DFT results

formula  system  theory  remark  result
oxygen vacancy with 2 incorporated fluorine atoms near the interface of amorphous HfO$_2$ on amorphous In$_2$O$_3$  z = 5.4 Å into amorphous HfO$_2$, with z = 0 at interface 1  DFT-HSE06  one site in one model; a nearby site is lower; a lower state of another sort isn't counted; a lower structure may be missing; not checked against measurements  F binding energy, positive when bound, referenced to 2 separate F_i 5.1 Å into a-HfO$_2$, E$_F$ at the VBM of a-In$_2$O$_3$ 4.00 eV; binding energy (positive if bound) relative to 2 separate atoms of interstitial F 5.1 Å into the amorphous HfO$_2$, Fermi level at mid-gap of amorphous In$_2$O$_3$ 4.00 eV; E$_B$ (bound if positive) relative to 2 separate interstitial F atoms at 5.1 Å in a-HfO$_2$, for E$_F$ = E$_{CBM}$(a-In$_2$O$_3$) 4.00 eV
a free-standing (100) film of 8 cation layers cut from θ (C2/m) Al2O3  indexed on a 11.8 × 2.9 × 5.6 Å cell, bare  r²SCAN+rVV10  not checked against measurements  cation layer 1 effective coordination number (layers numbered from the surface, mean of top and bottom) 4.5; cation layer 2 effective coordination number (layers numbered from the surface, mean of top and bottom) 4.9; cation layer 3 effective coordination number (layers numbered from the surface, mean of top and bottom) 4.9; cation layer 4 effective coordination number (layers numbered from the surface, mean of top and bottom) 4.9
gaseous RuHCl2  name: dichlorohydridoruthenium  ωB97X-D3(BJ)  -  Ru partial atomic charge (Hirshfeld) 0.49 e; H partial atomic charge (Hirshfeld) -0.03 e; Hirshfeld partial charge on each chlorine atom -0.23 e; Hirshfeld spin on Ru 2.52; Hirshfeld spin on H -0.02; unpaired spin population on each chlorine from Hirshfeld analysis 0.25
the reaction CH3CCH* → CH3CC* + H* on N-terminated ε-TaN(10-11)  -  optB88-vdW//rev-vdW-DF2  not checked against measurements  reaction energy relative to isolated adsorbed species, without coadsorbate interactions 0.01 eV